Simulation summary

According to r2SCAN+SOC, CoNi5 (space group P4/mmm) has a net magnetic moment μ of 0.89 μB per atom.
According to HSE06, the (110) face of MnCu2In (space group Fm-3m) (8.6 Å thick film) has a net magnetic moment μ of 1.11 μB per atom.
According to LDA, the (010) face of PuOsB4 (space group Cmmm) (14.1 Å thick film) (remark: not the ground state) has a net magnetic moment μ of 0.71 μB per atom.
At the HSE06 level, the (100) face of PdNiAu6 (space group I4/mmm) (6.0 Å thick film) shows a net magnetic moment μ of 0.14 μB per atom.